Calculated properties

Sn2SeS [Pmn21] by r²SCAN and r²SCAN+rVV10 -> largest linear electro-optic coefficient 3.93 pm/V, largest EO figure of merit n³r 195 pm/V, maximum n³r/ε with ε along the applied field 7.19 pm/V
Cu₂B₂SeS₃ [C2, no. 5] by DFT-r2SCAN -> largest linear electro-optic coefficient 0.92 pm/V, largest EO figure of merit n³r 20.7 pm/V, maximum n³r/ε with ε along the applied field 2.25 pm/V
Ag₂HgSiTeS₃ [Cm, no. 8] by r²SCAN and r²SCAN+rVV10 -> largest linear electro-optic coefficient 12.4 pm/V, largest EO figure of merit n³r 300 pm/V, maximum n³r/ε with ε along the applied field 22.8 pm/V
MgTiIrAl [F-43m, no. 216] by DFT-r2SCAN -> largest linear electro-optic coefficient 0.58 pm/V, largest EO figure of merit n³r 48.1 pm/V, maximum n³r/ε with ε along the applied field 1.32 pm/V, refractive index (RI) 4.354
BaI₂ [P-62m, no. 189] by r²SCAN and r²SCAN+rVV10 -> largest linear electro-optic coefficient 0.82 pm/V, largest EO figure of merit n³r 7.03 pm/V, maximum n³r/ε with ε along the applied field 0.69 pm/V
Y₃ScO₆ [Cmc2₁, no. 36] by DFT-r2SCAN -> largest linear electro-optic coefficient 4.45 pm/V, largest EO figure of merit n³r 38.0 pm/V, maximum n³r/ε with ε along the applied field 2.12 pm/V
TeSO₄ [Cc, no. 9] by DFT-r2SCAN -> largest linear electro-optic coefficient 27.4 pm/V, largest EO figure of merit n³r 246 pm/V, maximum n³r/ε with ε along the applied field 13.0 pm/V
Ru2AsP3 [Pm] by DFT-r2SCAN -> largest linear electro-optic coefficient 1.22 pm/V, largest EO figure of merit n³r 98.0 pm/V, maximum n³r/ε with ε along the applied field 3.47 pm/V
BaV₂F₁₂ [C2, no. 5] by r²SCAN and r²SCAN+rVV10 -> largest linear electro-optic coefficient 3.57 pm/V, largest EO figure of merit n³r 14.2 pm/V, maximum n³r/ε with ε along the applied field 2.18 pm/V
SrAg₂SnSeS₃ [P1, no. 1] by r²SCAN and r²SCAN+rVV10 -> largest linear electro-optic coefficient 4.03 pm/V, largest EO figure of merit n³r 68.9 pm/V, maximum n³r/ε with ε along the applied field 5.07 pm/V
HfAuAl [F-43m, no. 216] by DFT-r2SCAN -> largest linear electro-optic coefficient 2.72 pm/V, largest EO figure of merit n³r 202 pm/V, maximum n³r/ε with ε along the applied field 9.65 pm/V, refractive index (RI) 4.204
ZnO [P6₃mc, no. 186] by DFT-r2SCAN -> largest linear electro-optic coefficient 4.25 pm/V, largest EO figure of merit n³r 40.0 pm/V, maximum n³r/ε with ε along the applied field 4.24 pm/V
MgCdZn₂Te₄ [I-42m, no. 121] by r²SCAN and r²SCAN+rVV10 -> largest linear electro-optic coefficient 4.15 pm/V, largest EO figure of merit n³r 75.3 pm/V, maximum n³r/ε with ε along the applied field 7.87 pm/V
Li₄Ga₃Si₃O₁₂Br [P-43n, no. 218] by DFT-r2SCAN -> largest linear electro-optic coefficient 0.79 pm/V, largest EO figure of merit n³r 3.25 pm/V, maximum n³r/ε with ε along the applied field 0.61 pm/V, refractive index (RI) 1.603
ordered Mg₀.₅Hg₀.₅Se [Pmn2₁, no. 31] by r²SCAN and r²SCAN+rVV10 -> largest linear electro-optic coefficient 11.9 pm/V, largest EO figure of merit n³r 219 pm/V, maximum n³r/ε with ε along the applied field 16.6 pm/V
ScGeNbO₆ [P4₂nm, no. 102] by DFT-r2SCAN -> largest linear electro-optic coefficient 6.18 pm/V, largest EO figure of merit n³r 74.4 pm/V, maximum n³r/ε with ε along the applied field 3.17 pm/V
Cu₂GaAlSe₄ [I-4, no. 82] by DFT-r2SCAN -> largest linear electro-optic coefficient 2.58 pm/V, largest EO figure of merit n³r 59.7 pm/V, maximum n³r/ε with ε along the applied field 5.84 pm/V
trirutile LiNbWO₆ by DFT-r2SCAN -> largest linear electro-optic coefficient 56.4 pm/V, largest EO figure of merit n³r 586 pm/V, maximum n³r/ε with ε along the applied field 4.45 pm/V
SrGaAsO [P6₃mc, no. 186] by DFT-r2SCAN -> largest linear electro-optic coefficient 1.84 pm/V, largest EO figure of merit n³r 23.6 pm/V, maximum n³r/ε with ε along the applied field 2.05 pm/V
MgGeAs2 [I-42d] by DFT-r2SCAN -> largest linear electro-optic coefficient 4.87 pm/V, largest EO figure of merit n³r 154 pm/V, maximum n³r/ε with ε along the applied field 12.7 pm/V
RhSi3P3 [P21] by DFT-r2SCAN -> largest linear electro-optic coefficient 0.94 pm/V, largest EO figure of merit n³r 53.7 pm/V, maximum n³r/ε with ε along the applied field 2.98 pm/V
K₃AsS₃ [P2₁3, no. 198] by r²SCAN and r²SCAN+rVV10 -> largest linear electro-optic coefficient 0.60 pm/V, largest EO figure of merit n³r 3.88 pm/V, maximum n³r/ε with ε along the applied field 0.50 pm/V, refractive index (RI) 1.864
W2MoS6 [P3m1] by r²SCAN and r²SCAN+rVV10 -> largest linear electro-optic coefficient 0.06 pm/V, largest EO figure of merit n³r 2.18 pm/V, maximum n³r/ε with ε along the applied field 0.25 pm/V
Mg₂ZnS₃ [Cc, no. 9] by DFT-r2SCAN -> largest linear electro-optic coefficient 0.71 pm/V, largest EO figure of merit n³r 6.21 pm/V, maximum n³r/ε with ε along the applied field 0.88 pm/V